Computed values

Within HSE06 on r2SCAN+rVV10 geometries, Ruddlesden-Popper Ba5Sn4O13 (stress-free) (remark: not checked against measurements) is found to have a ΔE vs. 4 BaSnO3 (perovskite) + 1 BaO (rock salt) of -458.6 meV per formula unit.